Computed values

the reaction Mo(CH2CHCH2)Cp(CO)2* → Mo(CH2CHCH2)Cp(CO)* + CO* on Mo(110) precovered with 11.4 O per nm² (1.75 nm² cell) was studied in r2SCAN+rVV10//rev-vdW-DF2 (remark: the same calculation in rev-vdW-DF2 missed its lab check on clean surfaces' barriers; the layer rearranges into a higher form than its reference, and a lower one may exist; the layer has a lower arrangement that the search missed; only an estimate, as no saddle converged), where its activation barrier relative to the adsorbed reactant equals 1.12 eV.
Within PBEsol ΔSCF on r2SCAN+rVV10 geometries, a surface Ru atom (bonded to 9 Ru, and to 2 C and Co of the adsorbate; 1.0 Å below the adsorbate-free surface's top heavy atom) beside reacted dicobalt hexacarbonyl tert-butylacetylene (split into C12H9Co2O6 (on O and Ru) and H (on Ru)) on (2×2)-O/Ru(0001) (0.25 ML, hcp hollow) (coverage 0.57 per nm²) (remark: its lab check passed, but had no case like this; other products may be lower) is found to have a Ru 3d5/2 core-level binding energy relative to EF (calibrated against one experimental peak) of 279.99 eV and a Ru 3d5/2 binding energy shift relative to the substrate peak of 0.00 eV.
InMe3 adsorbed on AlN(10-10), with one NH2 on each top Al and one H on each top N (coverage 1.08 per nm², intact) was studied in r2SCAN+rVV10, where its deformation energy of the surface equals 0.42 eV, its adsorbate strain energy (distortion/interaction analysis) equals 0.17 eV, its adsorbate-slab interaction energy, excluding deformation energies equals -1.66 eV and its adsorption energy contribution from nonlocal vdW correlation equals -0.40 eV.
Nickel replacing germanium in argutite (GeO2) (net spin 1 μB at charge -1 and 2 μB at charge -2) was studied in DD-r2SCAN (remark: a lower electronic state was found; such values missed their lab check), where its free-to-bound emission linewidth at 0 K (electron capture in charge state -1) equals 0.71 eV and its emission FWHM at 0 K for hole capture in charge state -2 equals 0.63 eV.
the second intermediate in the aqueous cleavage of the Ge-Ge bond of Ge(OGeH3)2(GeH3)-GeH3 (a cluster model of germanium under its native oxide) by OH⁻ (3 further explicit waters, etchant at 1 mol/L, associative path; at this point: with the bond broken and a new group on the center) was studied in ωB97M-V/SMD//B3LYP-D4, where its partial charge on the central Ge from IAO population analysis equals 1.32 e and its IAO-derived partial atomic charge on the Ge being displaced equals -0.39 e.
Within harmonic transition-state theory on RPBE//rev-vdW-DF2, loss of one H atom from adsorbed CH3N(CH3)CH2CH2NCH3 to the surface, forming CH3N(CH3)CH2CH2NCH2* and H*, on Al-terminated Ni2Al3(10-11) (remark: the barrier may be too low, as DFT didn't follow the whole path) is found to have a log₁₀ of the forward rate constant kf (s⁻¹) at 200 °C of 3.0, a log₁₀ of the forward rate constant kf (s⁻¹) at 300 °C of 4.8, a log₁₀ of the forward rate constant kf (s⁻¹) at 400 °C of 6.0 and a log10 kb (s⁻¹ per site, unit coverages) at 300 °C of 2.5.
Within r2SCAN on HSE06 geometries, Ag on Si's site in 4H-SiC (P63mc) (4H polytype, charge +1, spin 1, on the hexagonal site of Si, about C1 symmetry, nucleus: Si with 4 C at 1.86 to 1.89 Å, 1.86 Å from the atom with the most spin) is found to have a Voronoi atomic spin population ρ of 0.005 electrons.
Hafnium replacing yttrium complexed with interstitial hydrogen in cubic Y2O3 (charge 0, C1 symmetry, local vibrational mode: the highest of 3) was studied in r²SCAN, where its change in harmonic wavenumber upon deuteration at the defect's H site equals -331.5 cm-1 and its ν(H)/ν(D) (harmonic, H → D at the defect) equals 1.396.